At the PBEsol level, Nb8Ru (I4/mmm, tetragonal) shows a bulk elastic modulus of 201 GPa.